{"compound": "Au5Sn", "space_group": "R32", "system": "In substituting for Sn, 1 in 4", "method": "r2SCAN meta-GGA", "remark": "doubtful: the k-mesh, or the interpolation on it, may be too coarse", "lattice constant a [Å]": 5.133, "lattice constant c [Å]": 14.46}
{"compound": "Mg6La2Si3", "space_group": "#157", "system": "substitutional hafnium on the lanthanum site, 1 out of 12", "method": "r2SCAN meta-GGA", "lattice constant a [Å]": 8.188, "lattice constant c [Å]": 4.332, "change in volume per atom [%]": -1.107}
{"compound": "BaAgCrTe3", "space_group": "#11", "method": "r2SCAN meta-GGA", "lattice constant a [Å]": 8.394, "lattice constant b [Å]": 4.357, "lattice constant c [Å]": 10.12}
{"compound": "Mo6MnTe6", "space_group": "#12", "system": "neutral antisite tellurium on the molybdenum sublattice (site 2 of 3), vs. pure elements, 26 atoms/cell", "method": "r2SCAN meta-GGA", "remark": "not the ground state; doubtful: it includes the strain energy of another functional's geometry", "defect formation energy [eV]": 2.91}
{"compound": "BaZrIr", "space_group": "P4/nmm", "system": "neutral Ba vacancy, 24-atom cell", "method": "HSE06 hybrid DFT", "density of states within about 0.4 eV of the Fermi level [states/eV per atom]": 0.713}
{"compound": "MgNiP(100)", "space_group": "#129", "system": "7.5 Å slab", "method": "r2SCAN meta-GGA", "work function [eV]": 4.25}
{"compound": "SrCaAg(100)", "space_group": "#107", "system": "9.5 Å slab", "method": "HSE06 hybrid DFT", "remark": "doubtful: it includes the strain energy of another functional's geometry", "surface energy [J/m²]": 0.59}
{"compound": "GaBiO4(010)", "space_group": "#65", "system": "10.1 Å slab", "method": "HSE06 hybrid DFT", "ionization potential [eV]": 8.76}
{"compound": "MnCoRh2Al4", "space_group": "#107", "method": "MACE-MPA-0 (machine-learned potential)", "volume [Å³ per atom]": 13.0}
{"compound": "Zr6PtPd", "space_group": "#200", "system": "neutral antisite zirconium on the platinum sublattice, calculated in a cell of 32 atoms", "method": "MS0", "density of states within about 0.4 eV of the Fermi level [states/eV per atom]": 1.146}
{"compound": "Ti2RuNiGe2", "space_group": "#31", "method": "DFT (PBEsol)", "energy of formation [eV per atom]": -0.67}
{"compound": "Pd2AgSn2(10-10)", "space_group": "#164", "system": "7.8 Å slab", "method": "r2SCAN meta-GGA", "mean distance to the nearest neighbour [Å]": 2.672, "distance between the film's outermost nuclei [Å]": 6.338, "shortest distance between two atoms [Å]": 2.593}
{"compound": "WMo2Cr(110)", "space_group": "#123", "system": "4.3 Å slab", "method": "r2SCAN+rVV10", "work function [eV]": 4.65}
{"compound": "Ca2Pt3AlSi4", "space_group": "C222", "system": "Pd substituting for Pt (4-fold site), 1 in 9", "method": "OFR2", "remark": "doubtful: it includes the strain energy of another functional's geometry", "substitution energy [eV]": 0.38}
{"compound": "ZrMnCu4", "space_group": "#216", "method": "DFT-LDA", "bulk modulus [GPa]": 162}
{"compound": "wurtzite InP", "space_group": "#186", "system": "substitutional nickel on the indium site, 1 out of 18", "method": "DD-r2SCANH", "remark": "doubtful", "net spin moment of the cell [μB]": 3, "largest spin moment on one atom [μB]": 1.263}
{"compound": "Mo", "system": "(001) film, about 8 Å thick, with Fe for the outermost Mo", "method": "r2SCAN meta-GGA", "work function [eV]": 4.43}
{"compound": "UMoC2(001)", "space_group": "#62", "system": "5.5 Å slab", "method": "r2SCAN+SOC", "density of states within about 0.2 eV of the Fermi level [states/eV per atom]": 1.190}
{"compound": "wolframite-type MgMoO4(110)", "space_group": "#13", "system": "10.9 Å slab", "method": "HSE06 hybrid DFT", "electron affinity [eV]": 4.46}
{"compound": "HfS2", "system": "substitutional tellurium on the sulfur site in a sheet, 1 out of 24", "method": "WC", "ionization potential [eV]": 6.21}
{"compound": "ordered Sc0.5In0.5N(010)", "space_group": "#26", "system": "6.1 Å slab", "method": "r2SCAN meta-GGA", "electron affinity [eV]": 3.84}
{"compound": "BiInNi2O6", "space_group": "#146", "system": "neutral indium-site vacancy, calculated in a cell of 40 atoms", "method": "HSEsol", "net spin moment of the cell [μB]": 7, "largest spin moment on one atom [μB]": 1.603}
{"compound": "Zr2CoGe2(010)", "space_group": "#12", "system": "7.9 Å slab", "method": "HSE06 hybrid DFT", "calculated band gap [eV]": 0.00}
{"compound": "SrSnS2(100)", "space_group": "#11", "system": "4.2 Å slab", "method": "SCAN+rVV10", "electron affinity [eV]": 2.33}
{"compound": "Hf2ZrTiN4", "space_group": "R-3m", "method": "DFT (PBEsol)", "lowest optical phonon at the zone centre (negative if imaginary) [cm⁻¹]": 93.96}
{"compound": "Hf3TiBi2P2(11-20)", "space_group": "#156", "system": "5.6 Å slab", "method": "HSE06 hybrid DFT", "remark": "doubtful: it includes the strain energy of another functional's geometry", "surface energy [J/m²]": 1.44}
{"compound": "PbTe2(100)", "space_group": "#140", "system": "3.4 Å slab", "method": "HSE06 hybrid DFT", "calculated band gap [eV]": 0.00}
{"compound": "Ti2Rh3Cu(10-10)", "space_group": "#164", "system": "11.1 Å slab", "method": "r2SCAN meta-GGA", "mean distance to the nearest neighbour [Å]": 2.524, "distance between the film's outermost nuclei [Å]": 9.781, "shortest distance between two atoms [Å]": 2.447}
{"compound": "Ca2MgPt4Si3", "space_group": "P-4m2", "system": "Pb substituting for Si (4-fold site), 1 in 12", "method": "r2SCAN meta-GGA", "density of states within about 0.4 eV of the Fermi level [states/eV per atom]": 0.465}
{"compound": "PtAg3", "space_group": "#221", "method": "BLYP", "density of states within about 0.4 eV of the Fermi level [states/eV per atom]": 0.320}
{"compound": "Mg5Sc6Al", "space_group": "#65", "system": "substitutional tin on the magnesium site (next to 6 Mg and 8 Sc), 1 out of 15", "method": "DFT (PBEsol)", "substitution energy [eV]": -1.83}
{"compound": "LaRh2P2", "space_group": "#154", "system": "neutral native lanthanum interstitial, vs. pure elements, 30 atoms/cell", "method": "LAK", "remark": "doubtful: it includes the strain energy of another functional's geometry", "defect formation energy [eV]": 4.16}